Simulation summary

Formula; Symmetry; System; Theory; Seebeck coefficient α for a doping density of 1e+18/cm³ at room temperature [uV/K]; Seebeck coefficient α for a doping density of 1e+19/cm³ at room temperature [uV/K]; Seebeck coefficient α for a doping density of 1e+20/cm³ at room temperature [uV/K]; Seebeck coefficient α for a doping density of 1e+21/cm³ at room temperature [uV/K]
PbSbF7; P-1, triclinic; electrons as charge carriers; HSE06 with spin–orbit coupling; -520; -324; -149; -36